First-principles data

formula, case, functional, remark, ECoN in cation layer 7 (numbered from the positive face of the polarization), ECoN in cation layer 8 (numbered from the positive face of the polarization)
"freestanding (101)-oriented ZrO2 thin film 8 cation layers thick, cut from the ferroelectric orthorhombic Pca2_1 phase", "biaxially strained by -3%, positive and negative faces capped with OH⁻ and H⁺ respectively, 1 of each per 35 Å² cell, polar axis [001]", r²SCAN+rVV10, not checked against measurements, 6.3, 5.1